Calculations on ScAgF₄ in P4/mmm with MS-PBEl (remark: doubtful) yield a directionally averaged hole effective mass (harmonic mean) of 4.712 m_e. Calculations on PbTi₄O₉ in C2 with r²SCAN+rVV10 yield a directionally averaged hole effective mass (harmonic mean) of 3.028 m_e. With GGA-PBEsol, we obtain for La2SrSnO6 in R-3 a directionally averaged hole effective mass (harmonic mean) of 1.186 m_e, a Voigt–Reuss–Hill shear modulus of 47.80 GPa, a VRH Young's modulus of 122.8 GPa, a c11 of 204.4 GPa and a c12 of 91.71 GPa. Calculations on CaMgTe₂ in Cmcm with LMBJ yield a directionally averaged hole effective mass (harmonic mean) of 0.406 m_e.